[PET-OMAD-S (machine-learned potential)] Ti₂InS (titanium indium sulfide) (space group R3m): stiffness matrix element C44 = 71.35 GPa, ν (Hill average) = 0.275, v_L (polycrystal) = 5.492 km/s, speed of sound (shear waves, polycrystal) = 3.061 km/s, Debye temperature derived from elastic moduli = 393.2 K
[PET-MAD-S 1.6 (machine-learned potential)] La₂PbGe₂ (lanthanum lead germanide) (space group P4/mbm): stiffness matrix element C44 = 32.68 GPa, ω_max(Γ) of the simulation cell = 205.7 cm-1, ν (Hill average) = 0.277, v_L (polycrystal) = 3.461 km/s, speed of sound (shear waves, polycrystal) = 1.922 km/s, Debye temperature derived from elastic moduli = 212.3 K
[SevenNet-l3i5 (machine-learned potential)] intermetallic Hf₂TaIr (space group P4/mmm) (remark: doubtful: it relaxed to a cell whose proportions differ from the given one's by over 8%): stiffness matrix element C44 = 43.88 GPa, ν (Hill average) = 0.432, v_L (polycrystal) = 3.609 km/s, speed of sound (shear waves, polycrystal) = 1.247 km/s, Debye temperature derived from elastic moduli = 158.2 K
[PET-OMAD-S (machine-learned potential)] LaRuIrP₂ (lanthanum ruthenium iridium phosphide) (space group P4/nmm): stiffness matrix element C44 = 64.20 GPa, ν (Hill average) = 0.316, v_L (polycrystal) = 4.961 km/s, speed of sound (shear waves, polycrystal) = 2.572 km/s, Debye temperature derived from elastic moduli = 335.4 K
[MACE-MPA-0 (machine-learned potential)] TiVNi2Ge4 (space group I4/mmm): stiffness matrix element C44 = 39.26 GPa, ω_max(Γ) of the simulation cell = 287.3 cm-1, ν (Hill average) = 0.396, v_L (polycrystal) = 5.080 km/s, speed of sound (shear waves, polycrystal) = 2.105 km/s, Debye temperature derived from elastic moduli = 296.1 K
[MACE-MPA-0 (machine-learned potential)] In₂SrGe₂O₈ (space group P3̄): stiffness matrix element C44 = 15.21 GPa, ω_max(Γ) of the simulation cell = 885.5 cm-1, ν (Hill average) = 0.367, v_L (polycrystal) = 4.793 km/s, speed of sound (shear waves, polycrystal) = 2.199 km/s, Debye temperature derived from elastic moduli = 283.8 K
[EAM (force field)] Co8Al (space group I4/mmm): stiffness matrix element C44 = 80.70 GPa, ν (Hill average) = 0.352, v_L (polycrystal) = 5.292 km/s, speed of sound (shear waves, polycrystal) = 2.529 km/s, Debye temperature derived from elastic moduli = 373.2 K
[EAM (force field)] intermetallic ZrAuCu (space group P6̄m2): stiffness matrix element C44 = 18.98 GPa, ν (Hill average) = 0.403, v_L (polycrystal) = 3.733 km/s, speed of sound (shear waves, polycrystal) = 1.506 km/s, Debye temperature derived from elastic moduli = 194.8 K
[MACE-MPA-0 (machine-learned potential)] intermetallic Sc₂Ag₃ (space group I4/mmm): stiffness matrix element C44 = 50.27 GPa, ν (Hill average) = 0.304
[MACE-MPA-0+D3(BJ) (machine-learned potential)] SrNbNO2 (space group I4cm): stiffness matrix element C44 = 82.17 GPa, ν (Hill average) = 0.268, v_L (polycrystal) = 6.833 km/s, speed of sound (shear waves, polycrystal) = 3.846 km/s, Debye temperature derived from elastic moduli = 536.3 K
[SevenNet-l3i5 (machine-learned potential)] ZrTaAlC (space group P63mc): stiffness matrix element C44 = 76.97 GPa, ν (Hill average) = 0.291
[PET-OMat-S (machine-learned potential)] intermetallic Y₅Cu₄Al (space group P4/mmm): stiffness matrix element C44 = 38.96 GPa, ν (Hill average) = 0.294, v_L (polycrystal) = 4.423 km/s, speed of sound (shear waves, polycrystal) = 2.388 km/s, Debye temperature derived from elastic moduli = 285.6 K
[PET-OMat-S (machine-learned potential)] intermetallic CrFe₂Rh (space group I4/mmm): stiffness matrix element C44 = 111.3 GPa, ν (Hill average) = 0.280, v_L (polycrystal) = 5.312 km/s, speed of sound (shear waves, polycrystal) = 2.935 km/s, Debye temperature derived from elastic moduli = 418.9 K
[PBEsol] intermetallic CsNa₄LiBi₂ (space group P3m1): stiffness matrix element C44 = 4.63 GPa, ω_max(Γ) of the simulation cell = 212.5 cm-1, mixing energy relative to CsNa₅Bi₂ and CsLi₅Bi₂ in the P3m1 structure = 27.42 meV atom⁻¹, ν (Hill average) = 0.298, v_L (polycrystal) = 2.309 km/s, speed of sound (shear waves, polycrystal) = 1.239 km/s
[SevenNet-0 (machine-learned potential)] SrMgGa4 (space group P6/mmm): stiffness matrix element C44 = 8.10 GPa, ν (Hill average) = 0.399, v_L (polycrystal) = 3.104 km/s, speed of sound (shear waves, polycrystal) = 1.274 km/s, Debye temperature derived from elastic moduli = 153.1 K
[PET-OMat-S+D3(BJ) (machine-learned potential)] La2FeCoO6 (space group R-3): stiffness matrix element C44 = 84.54 GPa, ν (Hill average) = 0.284, v_L (polycrystal) = 6.273 km/s, speed of sound (shear waves, polycrystal) = 3.446 km/s, Debye temperature derived from elastic moduli = 506.0 K
[MACE-MPA-0 (machine-learned potential)] AuSn2Sb (space group R3m): stiffness matrix element C44 = 14.76 GPa, ν (Hill average) = 0.393, v_L (polycrystal) = 2.766 km/s, speed of sound (shear waves, polycrystal) = 1.163 km/s, Debye temperature derived from elastic moduli = 130.1 K
[SevenNet-0 (machine-learned potential)] intermetallic BaPdIn (space group P6̄2m): stiffness matrix element C44 = 17.57 GPa, ν (Hill average) = 0.408, v_L (polycrystal) = 2.614 km/s, speed of sound (shear waves, polycrystal) = 1.030 km/s, Debye temperature derived from elastic moduli = 114.5 K
[PET-OMat-S (machine-learned potential)] Ba4SnS5 (space group I4/m): stiffness matrix element C44 = 17.42 GPa, ω_max(Γ) of the simulation cell = 205.0 cm-1, ν (Hill average) = 0.257, v_L (polycrystal) = 4.161 km/s, speed of sound (shear waves, polycrystal) = 2.378 km/s, Debye temperature derived from elastic moduli = 247.8 K
[MACE-MPA-0 (machine-learned potential)] NiLaGeN (space group P4/nmm): stiffness matrix element C44 = 50.81 GPa, ν (Hill average) = 0.299, v_L (polycrystal) = 4.573 km/s, speed of sound (shear waves, polycrystal) = 2.446 km/s, Debye temperature derived from elastic moduli = 320.9 K
[PET-OMat-S (machine-learned potential)] LaFe2Si (space group R3m): stiffness matrix element C44 = 29.51 GPa, ν (Hill average) = 0.294, v_L (polycrystal) = 4.686 km/s, speed of sound (shear waves, polycrystal) = 2.532 km/s, Debye temperature derived from elastic moduli = 320.1 K
[r²SCAN] NiAs-type aluminum arsenide (space group P6₃/mmc): stiffness matrix element C44 = 29.76 GPa, ν (Hill average) = 0.306, v_L (polycrystal) = 5.650 km/s, speed of sound (shear waves, polycrystal) = 2.987 km/s, Debye temperature derived from elastic moduli = 378.9 K [experiment: AlAs (F-43m): longitudinal speed of sound = 5.7 km/s (approximate, derived from GaAs/AlAs superlattice line frequencies with elastic model, along growth axis, Raman folded acoustic phonons); AlAs (cubic, F-43m): Debye temperature = 417 K (300 K); AlAs (zincblende, F-43m): Poisson's ratio = 0.3]
[PET-OMAD-S (machine-learned potential)] Ta₃V₂C₅ (tantalum vanadium carbide) (space group I4/mmm): stiffness matrix element C44 = 126.2 GPa, ν (Hill average) = 0.258, v_L (polycrystal) = 6.759 km/s, speed of sound (shear waves, polycrystal) = 3.862 km/s, Debye temperature derived from elastic moduli = 588.8 K
[PET-MAD-S 1.6 (machine-learned potential)] NaHgF₃ (sodium mercury fluoride) (space group R3c): stiffness matrix element C44 = 15.01 GPa, ν (Hill average) = 0.357, v_L (polycrystal) = 3.051 km/s, speed of sound (shear waves, polycrystal) = 1.440 km/s, Debye temperature derived from elastic moduli = 197.3 K